Calculated properties

formula  space group  system  functional  remark  result
polar orthorhombic (Pca2_1) Hf0.5Zr0.5O2, Ca on 3.12% of cation sites, compensating O vacancies on 1.56% of O sites, uncompensated O vacancies on 3.12% of O sites  -  stress-free, one quasi-random Zr16Hf15CaO61 cell  LDA  not checked against measurements  bulk modulus (Voigt–Reuss–Hill average) 225 GPa; GH 104 GPa
AlN (aluminum nitride)  P6_3mc, #186  wurtzite structure, in shear on (10-11) along [-12-10], other stresses relaxed  r²SCAN  -  lowest phonon frequency at 24.5% shear strain (small-supercell wavevectors, translational modes excluded, negative if imaginary) 4.53 THz
cyclo[CCHCHCHCH] adsorbed on Si-terminated TiSi(210) (axes b < c < a)  -  -  optB88-vdW//rev-vdW-DF2  the same calculation in rev-vdW-DF2 missed its lab check  E_f (vs. CH4(g), H2(g)) 4.80 eV
Gd-doped monoclinic HfO2 (P21/c) with Gd on 6.25% of cation sites and charge-compensating vacancies on 1.56% of O sites  -  clamped to the polar phase's (111) plane at +1% biaxial strain, in its own lowest orientation, one quasi-random Hf30Gd2O63 cell  r2SCAN+rVV10  the monoclinic phase is strongly distorted  effective coordination number around Gd 6.6; mean Gd bond length 2.322 angstrom; effective coordination number around Hf 6.1; mean Hf bond length 2.113 angstrom; effective coordination number around O 3.1; mean O bond length 2.123 angstrom
a-TiO2 with a surface OH coverage of 4.1 per nm²  -  tricarbonyl(trimethylenemethane)ruthenium adsorbed on a full inhibitor layer of pyridine (bound by pyridine + H* → C5H6N*; 1.4 per nm²), less one molecule per cell,, 1.46 nm² cell  transition-state theory on HSE06-D3(BJ)//r2SCAN+rVV10  not checked against measurements; one patch of a glass that a learned potential made; with estimated vibrations  activation energy for molecular desorption from the Arrhenius equation at 250 °C 0.67 eV; log10 of the molecular desorption rate constant in s⁻¹ at 150 °C 9.6; log10 of the molecular desorption rate constant in s⁻¹ at 250 °C 11.1; log10 of the molecular desorption rate constant in s⁻¹ at 350 °C 12.1
the gas-phase reaction CH3CH2OH + cyclo[OSiH2OSiH2OSiH2] → CH3CH2OSiH2OSiH2OSiH2OH  -  second reactant: a molecular model of a siloxane ring of three Si; surface modeled: silica  ωB97M-V//ωB97X-D3(BJ)  not checked against measurements  enthalpy of reaction at 298 K -31.9 kJ/mol; Gibbs free energy of the products relative to the reactants at 100 °C and 1 bar 22.1 kJ/mol; Gibbs free energy of the products relative to the reactants at 200 °C and 1 bar 37.5 kJ/mol; Gibbs free energy of the products relative to the reactants at 300 °C and 1 bar 52.7 kJ/mol; Gibbs free energy of the products relative to the reactants at 400 °C and 1 bar 67.9 kJ/mol
removal of one iodine atom from an isolated GeHI2 molecule to leave GeHI  -  -  B2GP-PLYP-D3(BJ)//ωB97X-D3(BJ)  not checked against measurements  bond cleavage energy at 0 K 1.48 eV
NiAl (nickel monoaluminide)  Pm-3m, #221  interstitial Br (Br_i) diffusion, at the highest saddle for diffusion in three dimensions, Br next to 2 Ni and 3 Al, host Al displaced off the lattice sites  r²SCAN  -  q_Bader(Br) -1.09 e; V_Bader(Br) 17.9 Å^3
an O vacancy near the interface of amorphous HfO2 on amorphous InGaZnO4  -  0.7 Å into the amorphous InGaZnO4 from interface 1, at a site bonded to 1 Hf + 1 In + 1 Zn, Fermi level at the VBM of amorphous InGaZnO4, against O2 molecules  r²SCAN  one site in one model; a nearby site is lower; a lower state of another sort isn't counted; a lower structure may be missing; not checked against measurements  E_f (q = +2) 1.01 eV
amorphous Ga-Zn oxide (Ga:Zn = 5:1)  -  Ga atom (bonded to 5 O; 2.56 Å from the defect) at interstitial H (charge +1; as a hydroxyl; nearest metals Ga at 2.5 Å, Ga at 2.5 Å, Zn at 2.5 Å, Zn at 2.5 Å and Ga at 2.6 Å)  LAK on r2SCAN geometries  such values missed their lab check; a learned potential made the glass; includes a lasting rearrangement of the glass  ⁷¹Ga quadrupole coupling C_Q (eQV_zz/h) -17.9 MHz
H2O_ads → OH_ads + H_ads on silicon-terminated tetragonal MoSi2(112)  -  -  harmonic transition-state theory on optB88-vdW//rev-vdW-DF2  the same calculation in rev-vdW-DF2 missed its lab check on barriers  log10(kf/s⁻¹) at 200 °C 9.2; log10(kf/s⁻¹) at 300 °C 9.7; log10(kf/s⁻¹) at 400 °C 10.0; log10 of the site-normalized backward rate constant in s⁻¹ at unit coverages, 300 °C -3.7; reactive sticking coefficient at 300 °C (log10) -2.2
amorphous InGaZnO4 of low density (5.53 g/cm³)  -  O atom (of a hydroxyl; neighbours Ga at 1.95 Å (which has 4 O), Ga at 2.17 Å (5 O), Zn at 2.20 Å (5 O); H at 0.976 Å; 0.98 Å from the defect) at interstitial H (charge +1; as a hydroxyl; nearest metals Ga at 2.4 Å, Ga at 2.6 Å, Zn at 2.6 Å, Zn at 2.9 Å and Ga at 3.0 Å)  HSE06 on r2SCAN geometries  such values missed their lab check; a learned potential made the glass; the sign means little, as η is near 1  ¹⁷O quadrupolar coupling constant C_Q -6.01 MHz; electric-field-gradient (EFG) asymmetry η 1